DFT results

(111) surface of silicon with every outermost atom terminated by a single hydrogen atom, etch step (*Si)3SiH + CF3(g) → (*Si)3Si• + CHF3(g) (CF3• taking H), cell area 1.15 nm²
functional: rev-vdW-DF2//r2SCAN+rVV10
remark: r2SCAN+rVV10 missed its lab check on barriers; no saddle was found; semilocal DFT tends to lower or remove radicals' barriers; the barrier from the intact adsorbed state is unknown
overall barrier (largest rise from any state to a later one, desorption included): 0.15 eV

amorphous SiO2 surface with 1.4 free OH/nm², etch step (*O)3SiF + HF(g) + H2O(g) → (*O)2SiF2 + *OH + H2O(g) (HF breaking the Si-O back bond, with H2O as the proton's relay), attack on the 1.66 Å bond of the Si with pre-reaction bonds to F (1.58 Å) and O (1.62, 1.64, 1.66 Å), in a cell of 1.45 nm²
functional: RPBE//r2SCAN+rVV10
remark: r2SCAN+rVV10 missed its lab check on barriers; one patch of a glass that a learned potential made; one site of one small amorphous model; other bonds change too; the surface is metastable, as it has a lower form
overall barrier (largest rise from any state to a later one, desorption included): 0.57 eV